{"compound": "CNRe₆", "space_group": "P6̄m2, hexagonal", "method": "r2SCAN", "magnetization M [μB/atom]": 0.0}
{"compound": "clausthalite (lead selenide)", "method": "HSE06 with spin-orbit coupling where it matters, at 300 K", "density of states effective mass of holes calculated with the HSE06 hybrid functional [m0]": 0.16}